| Compound | Case | Theory | r_min(Cu–N), charge state q = +1 [angstrom] | Cu off-site displacement, q = +1 [angstrom] | r_min(Cu–N), charge state q = 0 [angstrom] | Cu off-site displacement, q = 0 [angstrom] | r_min(Cu–N), charge state q = -1 [angstrom] | Cu off-site displacement, q = -1 [angstrom] |
|---|---|---|---|---|---|---|---|---|
| gallium nitride | Cu(Ga) defect | DD-RSH-CAM | 1.90 | 0.05 | 1.95 | 0.18 | 1.97 | 0.03 |